rhombohedral ScAg2NaCl6 in R-3, no. 148, uniaxial strain ∥ [1-100]: +1%
functional: DFT-PBEsol
lowest Γ-point phonon frequency excluding acoustic modes (imaginary reported as negative): 36.11 cm-1
mean electronic dielectric constant ε∞: 3.885
static refractive index n(0) averaged over directions: 1.971

trigonal Be5CaP4 in P-3m1, no. 164
functional: hybrid DFT (HSE06)
E_form: -0.48 eV per atom

trigonal SbBP2 in P3m1, no. 156
functional: DFT-PBEsol
remark: without LO-TO splitting
highest optical phonon frequency at Γ: 690 cm-1

tetragonal GaZn2Mo in P4/mmm, no. 123
functional: PET-OMat-S (machine-learned potential)
c44: 70.16 GPa
polycrystalline Poisson's ratio ν (Hill average): 0.367